{"compound": "gas-phase ion-pair dissociation e⁻ + SiHClI2 → SiHClI⁺ + I⁻ + e⁻", "method": "B2GP-PLYP-D3(BJ)//ωB97X-D3(BJ)", "remark": "not checked against measurements", "thermochemical threshold energy at 0 K [eV]": 7.63}
{"compound": "gas-phase reaction e + TeBr2 → TeBr + Br⁺ + 2e", "method": "r²SCAN-D4//ωB97X-D3(BJ)", "remark": "not checked against measurements", "thermochemical threshold energy at 0 K [eV]": 13.91}
{"compound": "gas-phase dissociative ionization e⁻ + MoCl2(NMe2) → MoCl(NMe2) + Cl⁺ + 2 e⁻", "method": "r²SCAN-D4//ωB97X-D3(BJ)", "remark": "not checked against measurements", "thermochemical threshold energy at 0 K [eV]": 17.37}
{"compound": "gas-phase dissociative electron attachment e⁻ + GeH3(NEt2) → GeH3 + NEt2⁻", "method": "PBE0-D3(BJ)//ωB97X-D3(BJ)", "remark": "not checked against measurements", "thermochemical threshold energy at 0 K [eV]": 2.22}
{"compound": "gas-phase reaction e + HN3 → NNN + H⁺ + 2e", "system": "parent molecule: hydrazoic acid", "method": "r²SCAN-D4//ωB97X-D3(BJ)", "thermochemical threshold energy at 0 K [eV]": 17.24}
{"compound": "dissociative electron capture by gaseous FeF(CO)4 to give Fe(CO)4⁻ and atomic fluorine", "method": "r²SCAN-D4//ωB97X-D3(BJ)", "remark": "not checked against measurements", "thermochemical threshold energy at 0 K [eV]": 1.18}
{"compound": "SiFI2⁺ + Cl + 2e⁻ channel in electron ionization of gaseous SiFClI2", "method": "ωB97M-V//ωB97X-D3(BJ)", "remark": "not checked against measurements", "thermochemical threshold energy at 0 K [eV]": 12.12}
{"compound": "the gas-phase dissociative ionization e⁻ + Si(OH) → Si + OH⁺ + 2 e⁻", "method": "ωB97M-V//ωB97X-D3(BJ)", "remark": "not checked against measurements", "thermochemical threshold energy at 0 K [eV]": 18.07}
{"compound": "gas-phase dissociative electron attachment e⁻ + Hf(tBu)Cl3 → HfCl3⁻ + tBu", "method": "r²SCAN-D4//ωB97X-D3(BJ)", "remark": "not checked against measurements", "thermochemical threshold energy at 0 K [eV]": 1.63}
{"compound": "the gas-phase dissociative ionization e⁻ + SnCl2(OH2) → SnCl(OH2) + Cl⁺ + 2 e⁻", "method": "PBE0-D3(BJ)//ωB97X-D3(BJ)", "remark": "not checked against measurements", "thermochemical threshold energy at 0 K [eV]": 17.12}
{"compound": "gas-phase dissociative ionization e⁻ + SiEt(OMe)2 → Si(OMe)2⁺ + C2H5 + 2 e⁻", "method": "PBE0-D3(BJ)//ωB97X-D3(BJ)", "remark": "not checked against measurements", "thermochemical threshold energy at 0 K [eV]": 10.04}
{"compound": "gas-phase dissociative ionization e⁻ + C2F5CH=CH2 → CH2CHCF2⁺ + CF3 + 2 e⁻", "system": "parent molecule: 3,3,4,4,4-pentafluoro-1-butene", "method": "PBE0-D3(BJ)//ωB97X-D3(BJ)", "thermochemical threshold energy at 0 K [eV]": 11.03}
{"compound": "gas-phase ion-pair dissociation e⁻ + CF3CN → CF2CN⁺ + F⁻ + e⁻", "system": "parent molecule: trifluoroacetonitrile", "method": "ωB97M-V//ωB97X-D3(BJ)", "remark": "not checked against measurements", "thermochemical threshold energy at 0 K [eV]": 11.13}
{"compound": "dissociative electron capture by Ti(NH2) to form Ti + NH2⁻ in the gas phase", "method": "PBE0-D3(BJ)//ωB97X-D3(BJ)", "remark": "not checked against measurements; a ground state's spin is unsure", "thermochemical threshold energy at 0 K [eV]": 3.09}
{"compound": "gas-phase dissociative electron attachment e⁻ + ZnCl(OMe) → Zn(OMe) + Cl⁻", "method": "B2GP-PLYP-D3(BJ)//ωB97X-D3(BJ)", "remark": "not checked against measurements", "thermochemical threshold energy at 0 K [eV]": 0.89}
{"compound": "the gas-phase dissociative electron attachment e⁻ + i-C3F7CN → CF3CFCN + CF3⁻", "system": "parent molecule: heptafluoroisobutyronitrile", "method": "ωB97M-V//ωB97X-D3(BJ)", "remark": "not checked against measurements", "thermochemical threshold energy at 0 K [eV]": 1.64}
{"compound": "gas-phase dissociative electron attachment e⁻ + InPhCl2 → InCl2⁻ + Ph", "method": "r²SCAN-D4//ωB97X-D3(BJ)", "remark": "not checked against measurements", "thermochemical threshold energy at 0 K [eV]": -0.40}
{"compound": "gas-phase dissociative ionization e⁻ + GeCl4(NMe3) → GeCl3(NMe3) + Cl⁺ + 2 e⁻", "method": "PBE0-D3(BJ)//ωB97X-D3(BJ)", "remark": "not checked against measurements", "thermochemical threshold energy at 0 K [eV]": 16.13}
{"compound": "gas-phase ion-pair dissociation e⁻ + ZnHF → ZnH⁺ + F⁻ + e⁻", "method": "ωB97M-V//ωB97X-D3(BJ)", "remark": "not checked against measurements", "thermochemical threshold energy at 0 K [eV]": 9.96}
{"compound": "gas-phase dissociative electron attachment e⁻ + MoCl3(OEt) → MoCl2(OEt) + Cl⁻", "method": "PBE0-D3(BJ)//ωB97X-D3(BJ)", "remark": "not checked against measurements", "thermochemical threshold energy at 0 K [eV]": -0.12}
{"compound": "formation of the CF3⁺ fragment ion via e⁻ + Te(CF3) → Te + CF3⁺ + 2e⁻ in the gas phase", "method": "PBE0-D3(BJ)//ωB97X-D3(BJ)", "remark": "not checked against measurements", "thermochemical threshold energy at 0 K [eV]": 11.19}
{"compound": "gas-phase dissociative ionization e⁻ + ZnCp → Zn + Cp⁺ + 2 e⁻", "method": "PBE0-D3(BJ)//ωB97X-D3(BJ)", "remark": "not checked against measurements", "thermochemical threshold energy at 0 K [eV]": 8.95}
{"compound": "the gas-phase dissociative ionization e⁻ + Ir(allyl)(CO)3 → Ir(allyl)(CO)2⁺ + CO + 2 e⁻", "method": "B2GP-PLYP-D3(BJ)//ωB97X-D3(BJ)", "remark": "not checked against measurements", "thermochemical threshold energy at 0 K [eV]": 9.17}
{"compound": "gas-phase ion-pair dissociation e⁻ + TiCl3(NSi2H6) → TiCl2(NSi2H6)⁺ (rearranged) + Cl⁻ + e⁻", "method": "r²SCAN-D4//ωB97X-D3(BJ)", "remark": "not checked against measurements", "thermochemical threshold energy at 0 K [eV]": 7.82}